First-principles data

Ag₄Cu₅, (001) film, ≈12-Å-thick layer, film plane {531} in the underlying cubic frame, outermost Ag exchanged for Pt; HSE03; average DOS within approximately ±0.2 eV of the Fermi level: 0.255 states/eV per atom
ZrPdSi (Pnma), Cd substituting for Pd, 1 in 8; DFT-r2SCAN; a-axis length: 6.650 Å; unit-cell parameter b: 3.925 Å; cell parameter along the c axis: 7.658 Å; avg. dopant–NN distance (12 neighbors): 2.896 Å; atomic volume change ΔΩ/Ω0: 1.494 %
monoclinic CaTlI₃ (P2₁/m), sheet, 2-layer; rVV10; electron affinity χ: 2.95 eV
(001) orthorhombic Ca₃TaN₃ surface (Cmcm), 12.7 Å thick; rSCAN; calculated band gap: 0.44 eV
rhombohedral Ca₃ScCoO₆ (R3̄c), Zn-for-Co substitution, site fraction 1/4; DFT-HSE06 (remark: doubtful); calculated widest gap in the density of states around EF: 1.693 eV
triclinic HfTa₂Pt₂S₁₀ (P1̄); r²SCAN+D3(BJ); a-axis length: 3.480 Å; unit-cell parameter b: 6.761 Å; cell parameter along the c axis: 13.27 Å
Mg2Rh3In (Cmmm); PET-OMat-S (machine-learned potential) (remark: without LO-TO splitting); highest phonon wavenumber at q = 0 (without LO–TO splitting): 293 cm⁻¹
tetragonal YPt₃P (I4mm); PET-OMAD-S (machine-learned potential); C44: 56.32 GPa; νH: 0.353; longitudinal sound velocity vl (polycrystalline): 4.316 km/s; polycrystalline transverse sound velocity: 2.056 km/s; elastic-constant Debye temperature TD: 267.5 K
Zn2Si3O8 (C2/m), H substituting for O (site 1 of 4), 1 in 24; DFT-r2SCAN; a-axis length: 11.39 Å; unit-cell parameter b: 2.804 Å; cell parameter along the c axis: 9.440 Å; atomic volume change ΔΩ/Ω0: 1.715 %
rhombohedral La₂Zr₃Zn₂ (R3m); MACE-MPA-0 (machine-learned potential); G_VRH: 21.97 GPa; VRH-averaged elastic modulus E: 58.24 GPa; C11: 100.3 GPa; C12: 51.45 GPa; C13: 29.35 GPa; C33: 86.52 GPa
Ga2AlAsSb2 (Cm), Ge substituting for Al, 1 in 6; DFT-r2SCAN (remark: doubtful); substitution energy E_sub: 1.34 eV
Rh5Si2Ge (Pbam); MACE-MPA-0 (machine-learned potential); bulk modulus B0: 210 GPa
monoclinic La₃RuTe (C2/m); DFT-PBEsol; formation energy per atom: -0.72 eV/atom
triclinic ordered AlP₀.₅As₀.₅ (P1); MS-B86bl; calculated widest gap in the density of states around EF: 1.988 eV; calculated highest occupied to lowest unoccupied eigenvalue gap: 1.988 eV
monoclinic ordered Mg₀.₇₅Zn₀.₂₅Te (Cm); DFT-HSE06; average electron effective mass: 0.19 m0
triclinic ordered Sn₀.₆Ge₀.₁Si₀.₃ (P1), neutral Si vacancy (next to 1 Ge and 3 Si), 30-atom supercell, referenced to the pure elements; DFT-r2SCAN (remark: doubtful: a label or description may not fit the structure that was computed); E_f: 1.64 eV
FeCo2Ni (P4/mmm), Cr substituting for Fe, 1 in 8; BEEF-vdW (remark: doubtful); average DOS within approximately ±0.4 eV of the Fermi level: 0.966 states/eV per atom; DOS spin polarization near EF: -44.58 %; net spin magnetic moment per cell: 44.68 μB; maximum site-projected spin moment: 2.634 μB
trigonal ordered Sn₀.₂₅Si₀.₇₅ (P3m1); r²SCAN+SOC; average DOS within approximately ±0.4 eV of the Fermi level: 0.078 states/eV per atom
YAlSi (I41md), (110) surface, 7.2 Å film; r²SCAN+SOC; work function Φ: 3.90 eV
(112̄0) hexagonal Ta₃VN₄ surface (P6̄m2), 5.8 Å thick; DFT-PBEsol; maximum site-projected spin moment: 0.548 μB
CaTl2Br4 (P-1), neutral H interstitial, 35-atom cell, from the pure elements; DFT (LDA) (remark: doubtful: it includes the strain energy of another functional's geometry); E_f: 2.17 eV
tetragonal AgSbOS (P4/nmm); HSE06+D3; a-axis length: 3.827 Å; cell parameter along the c axis: 8.954 Å; calculated density: 7.032 g/cm³; mean nearest-neighbour distance: 2.455 Å; mean bond length at the Sb site for 4-fold coordination: 2.253 Å
tetragonal Nb₅Ir₄Rh (P4/mmm); DFT-r2SCAN; average DOS within approximately ±0.2 eV of the Fermi level: 0.787 states/eV per atom
Mg3MnN3 (P-3), neutral Mg interstitial, 42-atom cell, from the pure elements; DFT-HSE06 (remark: doubtful: it includes the strain energy of another functional's geometry); E_f: 2.32 eV